| Formula | System | Method | Remark | Result |
|---|---|---|---|---|
| amorphous InGaZnO4 | O atom (bonded to 2 In and 1 Ga; 3.83 Å from the defect) at an O vacancy holding one H (charge +1; as H on metal; the missing O was bonded to 2 In and 1 Zn; nearest metals In at 2.0 Å, In at 2.2 Å, Zn at 2.6 Å, Ga at 3.4 Å and Ga at 3.6 Å) | LAK on r2SCAN geometries | such values missed their lab check; a learned potential made the glass; includes a lasting rearrangement of the glass | ¹⁷O quadrupole coupling C_Q (eQV_zz/h) 2.93 MHz |
| amorphous In-Ga-Zn oxide (In:Ga:Zn = 2:2:1) | O atom (bonded to 1 In, 1 Ga and 1 Zn at 1.83 to 2.13 Å), defect-free, quenched sample 5 | r2SCAN with semicore states | such values missed their lab check; a learned potential made the glass | ¹⁷O quadrupole coupling C_Q (eQV_zz/h) 3.91 MHz |
| amorphous In-Ga-Zn oxide (In:Ga:Zn = 3:1:2) | O atom (bonded to 3 In and 1 Zn; 2.89 Å from the defect) at an O vacancy holding one H (charge +1; as H on metal; the missing O was bonded to 3 In and 1 Zn; nearest metals Zn at 1.8 Å, In at 2.1 Å, In at 2.5 Å, In at 2.6 Å and Zn at 3.6 Å) | HSE06 on r2SCAN geometries | such values missed their lab check; a learned potential made the glass; the sign means little, as η is near 1 | ¹⁷O quadrupole coupling C_Q (eQV_zz/h) -2.82 MHz |
| amorphous Ga2O3 | O atom (bonded to 3 Ga; 2.67 Å from the defect) at an O vacancy (charge 0; the missing O was bonded to 3 Ga; nearest metals Ga at 1.3 Å, Ga at 1.8 Å, Ga at 1.9 Å, Ga at 3.2 Å and Ga at 3.4 Å) | r²SCAN | such values missed their lab check; a learned potential made the glass; includes a lasting rearrangement of the glass | ¹⁷O quadrupole coupling C_Q (eQV_zz/h) 6.23 MHz; EFG asymmetry parameter η 0.37 |
| amorphous In-Ga mixed oxide with a molar In-to-Ga ratio of 1:5 | O atom (bonded to 3 Ga; 2.89 Å from the defect) at interstitial H (charge -1; as a hydroxyl; nearest metals Ga at 2.5 Å, Ga at 2.5 Å, Ga at 2.7 Å, Ga at 3.0 Å and Ga at 3.1 Å) | HSE06 on r2SCAN geometries | such values missed their lab check; a learned potential made the glass; metals trap two of the electrons, and in HSE06 such forms are almost never as stable as charge +1; includes a lasting rearrangement of the glass | ¹⁷O quadrupole coupling C_Q (eQV_zz/h) 6.78 MHz |
| amorphous In-Zn mixed oxide with a molar In-to-Zn ratio of 1:3 | O atom (bonded to 1 In and 2 Zn; 2.80 Å from the defect) at interstitial H (charge -1; as H on metal; nearest metals Zn at 1.8 Å, Zn at 1.9 Å, In at 2.1 Å, Zn at 2.9 Å and Zn at 3.0 Å) | LAK on r2SCAN geometries | such values missed their lab check; a learned potential made the glass; usually not the lowest form at this charge | ¹⁷O quadrupole coupling C_Q (eQV_zz/h) 3.85 MHz |
| amorphous In-Ga oxide (In:Ga = 2:1) | O atom (bonded to 4 In; 2.70 Å from the defect) at interstitial H (charge -1; as H on metal; nearest metals In at 1.9 Å, In at 1.9 Å, In at 2.8 Å, In at 3.0 Å and In at 3.3 Å) | r²SCAN | such values missed their lab check; a learned potential made the glass; usually not the lowest form at this charge; includes a lasting rearrangement of the glass | ¹⁷O quadrupole coupling C_Q (eQV_zz/h) 2.59 MHz; EFG asymmetry parameter η 0.87 |
| amorphous In-Ga mixed oxide with a molar In-to-Ga ratio of 1:2 | O atom (bonded to 2 In and 1 Ga; 2.78 Å from the defect) at an O vacancy holding two H (charge 0; as two H on metals; the missing O was bonded to 4 Ga; nearest metals Ga at 1.6 Å, Ga at 2.1 Å, Ga at 2.3 Å, Ga at 2.3 Å and Ga at 3.2 Å) | LAK on r2SCAN geometries | such values missed their lab check; a learned potential made the glass | ¹⁷O quadrupole coupling C_Q (eQV_zz/h) 5.43 MHz |
| non-crystalline In–Ga–Zn oxide with [In]:[Ga]:[Zn] = 1:3:2 | O atom (neighbours Ga at 1.75 Å (which has 3 O), Ga at 1.86 Å (4 O); 2.83 Å from the defect) at an O vacancy holding one H (charge +1; as H on metal; the missing O was bonded to 2 Ga and 1 Zn; nearest metals Ga at 1.9 Å, Zn at 1.9 Å, Ga at 2.4 Å, Ga at 3.7 Å and Zn at 3.9 Å) | r²SCAN | such values missed their lab check; a learned potential made the glass | ¹⁷O quadrupole coupling C_Q (eQV_zz/h) -5.81 MHz; EFG asymmetry parameter η 0.82 |
| amorphous In-Ga-Zn oxide (In:Ga:Zn = 5:1:6) | O atom (bonded to 4 Zn at 1.98 to 2.12 Å), defect-free, quenched sample 3 | r2SCAN with semicore states | such values missed their lab check; a learned potential made the glass | ¹⁷O quadrupole coupling C_Q (eQV_zz/h) 3.67 MHz |
| non-crystalline In–Ga–Zn oxide with [In]:[Ga]:[Zn] = 4:2:3 | O atom (bonded to 2 In and 1 Ga; 2.89 Å from the defect) at an O vacancy holding two H (charge +2; as one H on metal and a hydroxyl; the missing O was bonded to 3 In; nearest metals In at 2.1 Å, In at 2.5 Å, Zn at 2.8 Å, In at 2.9 Å and Zn at 3.4 Å) | LAK on r2SCAN geometries | such values missed their lab check; a learned potential made the glass | ¹⁷O quadrupole coupling C_Q (eQV_zz/h) 4.71 MHz |
| amorphous In2O3 | O atom (bonded to 3 In at 2.08 to 2.19 Å), defect-free, quenched sample 2 | LAK on r2SCAN geometries | such values missed their lab check; a learned potential made the glass | ¹⁷O quadrupole coupling C_Q (eQV_zz/h) 5.38 MHz |
| amorphous In-Ga-Zn oxide (In:Ga:Zn = 2:3:1) | O atom (bonded to 1 In and 2 Ga at 1.85 to 2.17 Å), defect-free, quenched sample 2 | LAK on r2SCAN geometries | such values missed their lab check; a learned potential made the glass | ¹⁷O quadrupole coupling C_Q (eQV_zz/h) 5.07 MHz |
| amorphous In-Ga oxide (In:Ga = 1:1) | O atom (bonded to 3 In and 1 Ga; 3.01 Å from the defect) at an O vacancy holding two H (charge 0; as two H on metals; the missing O was bonded to 1 In and 2 Ga; nearest metals Ga at 1.9 Å, Ga at 2.0 Å, In at 2.2 Å, In at 3.5 Å and Ga at 3.7 Å) | LAK on r2SCAN geometries | such values missed their lab check; a learned potential made the glass; the sign means little, as η is near 1 | ¹⁷O quadrupole coupling C_Q (eQV_zz/h) -1.63 MHz |
| non-crystalline In–Ga–Zn oxide with [In]:[Ga]:[Zn] = 1:1:4 | O atom (bonded to 1 In, 1 Ga and 2 Zn at 1.84 to 2.38 Å) (the lower in coupling of 2 such), non-defective cell, melt-quench realization 2 | LAK on r2SCAN geometries | such values missed their lab check; a learned potential made the glass | ¹⁷O quadrupole coupling C_Q (eQV_zz/h) 1.58 MHz |
| amorphous Ga-Zn oxide (Ga:Zn = 5:1) | O atom (bonded to 2 Ga and 1 Zn; to 3 Ga and 1 Zn without the defect; 4.00 Å from the defect) at interstitial H (charge -1; as a hydroxyl; nearest metals Ga at 2.4 Å, Ga at 2.4 Å, Zn at 2.9 Å, Ga at 2.9 Å and Ga at 3.3 Å) | LAK on r2SCAN geometries | such values missed their lab check; a learned potential made the glass; metals trap two of the electrons, and in HSE06 such forms are almost never as stable as charge +1 | ¹⁷O quadrupole coupling C_Q (eQV_zz/h) 4.06 MHz |